Within r2SCAN+rVV10, a Br atom (in Br3Hf; bonded to Hf; one of 2 alike) of reacted HfBr4 (split into Br3Hf (on O and Si) and Br (on Si)) on dried amorphous SiO2, with strained, exposed Si and 1.4 free OH per nm² (coverage 0.69 per nm²) (remark: one small patch, and a learned potential made the glass; the surface is metastable, as it has a lower form; other products may be lower) is found to have a Br–Hf bond length of 2.56 Å and a Δz above the uppermost heavy atom of the adsorbate-free surface of -0.5 Å.